Simulation summary

We ran DD-PBE0 on HSE06 geometries on F on O's site next to Y on Hf's site in monoclinic HfO2 (space group P21/c) (charge -1, spin 1/2, on the O site with 3 Hf at a mean 2.08 Å, about C1 symmetry, nucleus: Hf with 7 O at 2.04 to 2.24 Å, 3.53 Å from the atom with the most spin) (remark: hardly checked against measurements for such a metal; the orbital term is left out, and may be large; the isotropic part lacks core polarization) and found that its ¹⁷⁷Hf Fermi contact hyperfine interaction is 12.4 MHz and its dipolar ¹⁷⁷Hf hyperfine coupling constant T (A∥ = a_iso + 2T) is -0.35 MHz.